DFT results

When a bilayer of GaSe-type GaInS2 (S-In-Ga-S from the bottom) on SnS2 in AbC CaaC stacking (sites lettered from the bottom, anions in capitals, strained to a common lattice) is calculated with optB86b-vdW (remark: not checked against measurements), the energy relative to AbC AbbA stacking is 75.98 meV per unit cell, the interlayer distance between facing atomic planes is 3.654 Å and the potential step (top vacuum minus bottom vacuum) is 359.6 mV.